Computed values

corundum (Al₂O₃) by PBEsol (partly with r2SCAN force constants) + 3- and 4-phonon and isotope scattering (remark: not checked against measurements) → mean phonon relaxation rate 1/τ (T = 300 K, f = 2 THz) 39 ns⁻¹, mean phonon relaxation rate 1/τ (T = 300 K, f = 3 THz) 84 ns⁻¹, mean phonon relaxation rate 1/τ (T = 300 K, f = 4 THz) 140 ns⁻¹, mean phonon relaxation rate 1/τ (T = 300 K, f = 6 THz) 280 ns⁻¹, mean phonon relaxation rate 1/τ (T = 300 K, f = 8 THz) 360 ns⁻¹, mean phonon relaxation rate 1/τ (T = 300 K, f = 12 THz) 380 ns⁻¹
sphalerite ZnSe by r2SCAN + 3- and 4-phonon and isotope scattering (remark: not checked against measurements) → mean phonon relaxation rate 1/τ (T = 300 K, f = 0.5 THz) 4.8 ns⁻¹, mean phonon relaxation rate 1/τ (T = 300 K, f = 1 THz) 9.1 ns⁻¹, mean phonon relaxation rate 1/τ (T = 300 K, f = 1.5 THz) 33 ns⁻¹, mean phonon relaxation rate 1/τ (T = 300 K, f = 2 THz) 72 ns⁻¹, mean phonon relaxation rate 1/τ (T = 300 K, f = 3 THz) 89 ns⁻¹
zinc blende AlP in No. 216 by r2SCAN + 3- and 4-phonon and isotope scattering (remark: not checked against measurements) → mean phonon relaxation rate 1/τ (T = 300 K, f = 1 THz) 2.7 ns⁻¹, mean phonon relaxation rate 1/τ (T = 300 K, f = 1.5 THz) 5.4 ns⁻¹, mean phonon relaxation rate 1/τ (T = 300 K, f = 2 THz) 6.8 ns⁻¹, mean phonon relaxation rate 1/τ (T = 300 K, f = 3 THz) 25 ns⁻¹, mean phonon relaxation rate 1/τ (T = 300 K, f = 4 THz) 40 ns⁻¹, mean phonon relaxation rate 1/τ (T = 300 K, f = 6 THz) 56 ns⁻¹
monoclinic ZrO₂ by HSE06 (partly with r2SCAN force constants) + 3- and 4-phonon and isotope scattering (remark: not checked against measurements; the host's anharmonic force constants fit less well than usual) → mean phonon relaxation rate 1/τ (T = 300 K, f = 1.5 THz) 48 ns⁻¹, mean phonon relaxation rate 1/τ (T = 300 K, f = 2 THz) 80 ns⁻¹, mean phonon relaxation rate 1/τ (T = 300 K, f = 3 THz) 150 ns⁻¹, mean phonon relaxation rate 1/τ (T = 300 K, f = 4 THz) 260 ns⁻¹, mean phonon relaxation rate 1/τ (T = 300 K, f = 6 THz) 470 ns⁻¹, mean phonon relaxation rate 1/τ (T = 300 K, f = 8 THz) 670 ns⁻¹
B4 ZnO by r2SCAN + 3- and 4-phonon and isotope scattering (remark: not checked against measurements; the longest shear waves are probably too slow) → mean phonon relaxation rate 1/τ (T = 300 K, f = 0.5 THz) 6.0 ns⁻¹, mean phonon relaxation rate 1/τ (T = 300 K, f = 1 THz) 10 ns⁻¹
rutile SnO₂ by r2SCAN + 3- and 4-phonon and isotope scattering (remark: not checked against measurements) → mean phonon relaxation rate 1/τ (T = 300 K, f = 1.5 THz) 15 ns⁻¹, mean phonon relaxation rate 1/τ (T = 300 K, f = 2 THz) 26 ns⁻¹, mean phonon relaxation rate 1/τ (T = 300 K, f = 3 THz) 52 ns⁻¹, mean phonon relaxation rate 1/τ (T = 300 K, f = 4 THz) 90 ns⁻¹, mean phonon relaxation rate 1/τ (T = 300 K, f = 6 THz) 170 ns⁻¹, mean phonon relaxation rate 1/τ (T = 300 K, f = 8 THz) 230 ns⁻¹